{"compound": "BeZn₃O₄", "space_group": "I4̄2m", "system": "(103) facet", "method": "r²SCAN", "E_surf [J m-2]": 1.5}
{"compound": "Sn₇Be₈SiAs₁₂P₄", "space_group": "P1", "system": "(100) facet", "method": "r²SCAN", "remark": "perhaps lowered by a distortion", "E_surf [J m-2]": 0.9}
{"compound": "Ni₁₆V₆Si₇", "space_group": "Fm3̄m", "system": "(100) facet", "method": "r²SCAN", "E_surf [J m-2]": 2.4}
{"compound": "Ca8Mg8ZrO4(AsO4)7F8", "space_group": "C2", "system": "(001) surface", "method": "r²SCAN", "E_surf [J m-2]": 0.8}
{"compound": "InPdGd", "space_group": "Pnma", "system": "(101) facet", "method": "r²SCAN", "E_surf [J m-2]": 1.2}
{"compound": "Sr₂NaO", "space_group": "Cmme", "system": "(010) facet", "method": "r²SCAN", "E_surf [J m-2]": 0.3}
{"compound": "Hf4NbN5", "space_group": "R3m", "system": "(01-18) surface", "method": "r²SCAN", "E_surf [J m-2]": 1.8}
{"compound": "MgTh₂Ge₂", "space_group": "P4/mbm", "system": "(201) facet", "method": "r²SCAN", "E_surf [J m-2]": 1.2}
{"compound": "PtScSi₂", "space_group": "Pnma", "system": "(201) facet", "method": "r²SCAN", "E_surf [J m-2]": 1.6}
{"compound": "Al₃Mo", "space_group": "Immm", "system": "(112) facet", "method": "r²SCAN", "E_surf [J m-2]": 1.2}
{"compound": "Os₅W₁₁Ta₁₆", "space_group": "Im3̄m", "system": "(110) facet", "method": "r²SCAN", "E_surf [J m-2]": 3.2}
{"compound": "In₂Cu₂Te₃S", "space_group": "C2", "system": "(001) facet", "method": "r²SCAN+rVV10", "E_surf [J m-2]": 0.6}